| crystal | case | method | remark | lower end of the estimated range of log10 of the oxidised W versus SiO₂ uptake-rate ratio at 150 °C | upper limit of log10 of the uptake rate on oxidised W over that on SiO₂ at 150 °C |
|---|---|---|---|---|---|
| non-crystalline WO₃ bearing 4.1 surface OH per nm² to mimic the native oxide of W metal in comparison with non-crystalline SiO₂ bearing 4.1 surface OH per nm² | initial uptake of (ethylcyclopentadienyl)(pyrrolyl)ruthenium with no inhibitor, under 10 Pa of precursor | transition-state theory on rev-vdW-DF2//r2SCAN+rVV10 (no better than guessing on published processes) | this method missed its lab check on sticking probabilities; first steps on ideal surfaces, not a film's selectivity; one patch of a glass that a learned potential made; the limits are for a further step that takes 1 s or no time; the slab has a lower form; this approach missed its lab check on selectivity; uptake on SiO2 is rough | 0.0 | 6.9 |